{"formula": "Ca2NiTa2O8", "sg": "C2/c, monoclinic", "xc": "r²SCAN+U shifted to the HSE06 gap", "onset of direct absorption at 1 per μm [eV]": 5.28, "calculated onset above band gap [eV]": 0.49, "onset of direct absorption at 10 per μm [eV]": 5.58, "direct absorption at 589 nm [per μm]": 0.00, "efficiency of an ideal solar cell 0.5 μm thick by direct absorption [%]": 0.0}
{"formula": "Ce3NiSiS7", "sg": "P6_3, hexagonal", "xc": "DFT-r2SCAN", "magnetisation [T]": 0.090, "spin polarisation at Fermi level [%]": 100}
{"formula": "C2H5N4O3PZn", "sg": "C2/c", "xc": "r²SCAN + spin-orbit coupling", "valence spin splitting [meV]": 0.00, "valence spin splitting coefficient α [eV Å]": 0.00, "conduction spin splitting [meV]": 0.00, "conduction spin splitting coefficient α [eV Å]": 0.00}
{"formula": "BaPt2BiSb", "sg": "P2_1/m, monoclinic", "xc": "r²SCAN+rVV10", "wavelength (dip in reflectance) [nm]": 480, "reflectance (dip in reflectance) [%]": 35}
{"formula": "Ba2Y2Mn4O11", "sg": "Cmmm, orthorhombic", "xc": "r²SCAN+U", "mean electron mass [m_e]": 1.50}
{"formula": "n-decane (C10H22)", "xc": "r²SCAN+rVV10", "elastic constant (C45) [GPa]": -0.4, "elastic constant (C46) [GPa]": 0.4, "elastic constant (C56) [GPa]": 0.3}
{"formula": "ZnBeS2", "sg": "Pna21", "xc": "DFT-HSE06", "calculated least direct gap [eV]": 4.74, "calculated band gap with spin-orbit coupling [eV]": 4.64}
{"formula": "MgPtAu2", "sg": "I-4m2, tetragonal", "xc": "DFT-r2SCAN", "permittivity at 633 nm (ε1)": -7.4, "permittivity at 633 nm (ε2)": 18}
{"formula": "Cs2InNpBr6", "sg": "Pmmn", "xc": "r²SCAN+U", "mean Bader basin volume (Cs) [Å³]": 42.4, "mean Bader basin volume (In) [Å³]": 31.6, "mean Bader basin volume (Np) [Å³]": 21.9, "mean Bader basin volume (Br) [Å³]": 43.6}
{"formula": "La2GdSbO7", "sg": "Imma", "xc": "DFT-r2SCAN", "field gradient Vzz (Gd) [×10²¹ V/m²]": 24.9, "field gradient's asymmetry (Gd)": 0.38, "quadrupole coupling size (Gd) [MHz]": 766, "highest NQR line (Gd) [MHz]": 392, "field gradient Vzz (Sb) [×10²¹ V/m²]": 10.4, "field gradient's asymmetry (Sb)": 0.36}
{"formula": "BaCeP2", "sg": "R-3m, rhombohedral", "xc": "r²SCAN + spin-orbit coupling", "valence spin splitting [meV]": 0.00, "valence spin splitting coefficient α [eV Å]": 0.00, "conduction spin splitting [meV]": 0.00, "conduction spin splitting coefficient α [eV Å]": 0.00}
{"formula": "CoNi2", "sg": "C2/m, monoclinic", "xc": "DFT-r2SCAN", "magnetisation [T]": 1.22, "spin polarisation at Fermi level [%]": -72}
{"formula": "KHgMnCl5", "sg": "C2/c, monoclinic", "xc": "r²SCAN+U+rVV10", "field gradient Vzz (K) [×10²¹ V/m²]": 1.56, "field gradient's asymmetry (K)": 0.54, "quadrupole coupling size (K) [MHz]": 2.28, "highest NQR line (K) [MHz]": 1.19, "field gradient Vzz (Mn) [×10²¹ V/m²]": 1.53, "field gradient's asymmetry (Mn)": 0.68}
{"formula": "Fe6CoIr", "sg": "Cmmm, orthorhombic", "xc": "DFT-r2SCAN", "colour CIELAB (L*)": 78, "colour CIELAB (a*)": 0.00, "colour CIELAB (b*)": 1, "colour CIELAB (C*)": 1}
{"formula": "C6H16Cl2N2O3", "sg": "P2_1, monoclinic", "xc": "DFT-HSE06", "calculated least direct gap [eV]": 6.99, "calculated band gap with spin-orbit coupling [eV]": 6.90}
{"formula": "Ba2HfS4", "sg": "I4/mmm", "xc": "r²SCAN+rVV10", "mean electron mass [m_e]": 0.28}
{"formula": "SrMgZn2", "sg": "P63/mmc", "xc": "DFT-r2SCAN", "interband ε2 (0.5 eV)": 77, "interband ε2 (0.75 eV)": 39, "interband ε2 (1 eV)": 22, "interband ε2 (1.25 eV)": 17, "interband ε2 (1.5 eV)": 14, "interband ε2 (2 eV)": 8.6}
{"formula": "Cs2Sr2NpS6", "sg": "C2/m, monoclinic", "xc": "r²SCAN+rVV10", "largest spin moment within a sphere [μB]": 1.68}
{"formula": "MnFe2Sb2(PO4)6", "sg": "R-3, rhombohedral", "xc": "DFT-HSE06", "sizes of the largest moments within atomic spheres (Mn) [μB]": 4.44, "sizes of the largest moments within atomic spheres (Fe) [μB]": 4.08}
{"formula": "SrMnSbO6", "sg": "P312, trigonal", "xc": "r²SCAN+U", "permittivity at 633 nm (ε1)": 3.7, "permittivity at 633 nm (ε2)": 0.87}
{"formula": "Ag2Zn2Al3", "sg": "P2_1/c, monoclinic", "xc": "DFT-r2SCAN", "colour CIELAB (L*)": 91, "colour CIELAB (a*)": 0.00, "colour CIELAB (b*)": 0.00, "colour CIELAB (C*)": 1}
{"formula": "CsMnAmSe3", "sg": "Cmcm, orthorhombic", "xc": "r²SCAN+rVV10 shifted to the HSE06 gap", "refractive index at long wavelengths": 2.46, "electronic permittivity": 6.05, "refractive index at 589 nm": 2.20, "birefringence at long wavelengths": 0.588, "birefringence at 589 nm": 0.827, "onset of direct absorption at 1 per μm [eV]": 1.52}
{"formula": "RhCu8Zn6", "sg": "R-3, rhombohedral", "xc": "DFT-r2SCAN", "nearest neighbours (Cu–Cu) [Å]": 2.46, "nearest neighbours (Cu–Zn) [Å]": 2.48, "nearest neighbours (Rh–Zn) [Å]": 2.50}
{"formula": "DyAu2Al2", "sg": "P4/nmm, tetragonal", "xc": "DFT-r2SCAN", "unscreened plasma energy of free electrons [eV]": 5.60, "least unscreened plasma energy over polarisations [eV]": 4.76, "lowest plasmon [eV]": 12.36, "plasmonic quality −ε1/ε2 at 633 nm": 0.54, "sunlight absorbed by an opaque piece [%]": 37, "daylight through a 10 nm film [%]": 39}